indium gallium zinc oxide (P2/m, No. 10), vacancy on the Zn sublattice, Ga and Zn ordered in rows, charge -1, spin 1/2, about Cs symmetry, nucleus: Zn with 4 O at 1.96 to 2.02 Å, 4.39 Å from the atom with the most spin
functional: PBEsol on HSE06 geometries
remark: this charge is never the stable one; the isotropic part lacks core polarization
isotropic hyperfine coupling constant of ⁶⁷Zn: -3.82 MHz
⁶⁷Zn anisotropic hyperfine constant b (A∥ = a + 2b): 0.95 MHz

amorphous SiO2 with 4.1×10¹⁴ OH/cm², MoF6 adsorbed on a full inhibitor layer of butylphosphonic acid (bound by BuPO3H2 + OH* → PC4H10O3* + H2O; 3.4 per nm²), less one molecule per cell,, 10 Pa gas pressure, 1.45 nm² cell
functional: transition-state theory on optB88-vdW//r2SCAN+rVV10
remark: not checked against measurements; one patch of a glass that a learned potential made; the slab has a lower form; with estimated vibrations
log₁₀ of the equilibrium fractional surface coverage of the undissociated molecule at 400 °C, reactions excluded: -6.1

Ag_5 cluster on the clean m-HfO2(-111) surface, unreacted on the surface
functional: rev-vdW-DF2
remark: the same calculation in r2SCAN+rVV10 missed its lab check; the heaped form may be barely stable, or a saddle
energy of the heaped or upright form less the flat-lying form: 0.18 eV

S at the symmetric Σ3 (111)[1-10] tilt GB in body-centered cubic Mo, interstitial dopant, areal concentration 2.91×10¹⁸ m⁻²
functional: r2SCAN + Landauer transport
remark: this method missed its lab check on pure metals' clean boundaries; may not be converged
additional specific resistance due to the solute: 0.194 fΩ m²
resistance-area product: 0.980 fΩ m²
average reflection probability R: 54.2 %
specific Landauer conductance (per unit area): 0.5533 ×10¹⁵ S/m²